{"formula": "tetragonal TbOs2Si2", "sg": "I4/mmm", "xc": "PBE", "remark": "4f levels left out", "calculated electronic band gap [eV]": 0.0}
{"formula": "LiScTiO4", "sg": "Ima2", "xc": "r2SCAN", "total magnetic moment per atom [μB per atom]": 0.0}
{"formula": "monoclinic Ca2CdWO6", "sg": "P21/c", "xc": "r2SCAN", "density ρ [g/cc]": 6.21, "decomposition energy (negative if stable) [meV per atom]": 9, "crystal binding energy relative to isolated atoms [eV/atom]": 5.66}
{"formula": "orthorhombic MoCr2C2", "sg": "Cmcm", "case": "non-spin-polarized", "xc": "r2SCAN", "cell volume per atom [Å³/atom]": 10}
{"formula": "orthorhombic Pd2AuSn6", "sg": "Immm", "xc": "r2SCAN", "total magnetic moment per atom [μB per atom]": 0.0}
{"formula": "tetragonal CsAgCl2", "sg": "I4/mcm", "xc": "r2SCAN", "density ρ [g/cc]": 3.83, "decomposition energy (negative if stable) [meV per atom]": 27, "crystal binding energy relative to isolated atoms [eV/atom]": 2.98}
{"formula": "SrI2", "sg": "Pnma", "xc": "r2SCAN+rVV10", "density ρ [g/cc]": 4.47, "decomposition energy (negative if stable) [meV per atom]": -695, "crystal binding energy relative to isolated atoms [eV/atom]": 3.56, "expt.": "SrI2 (Pbca): density = 4.549 g/cm³ (298 K), cohesive energy = 3.23 eV per atom (heats of formation)"}
{"formula": "tetragonal TiOS", "sg": "P4/nmm", "xc": "r2SCAN+rVV10", "formation energy [eV/atom]": -2.3}